Q: What does r2SCAN meta-GGA give for Pd3In (Pm-3m, cubic)?
A: The calculated electronic band gap is 0.0 eV.